Calculated properties

Within HSEsol, La2 Po1 Te1 (P4/mmm, #123) is found to have a B0 of 61 GPa.
Au2 Ir1 La4 Rh3 (Cm, #8) was studied in DFT (PBEsol), where its B0 equals 92 GPa.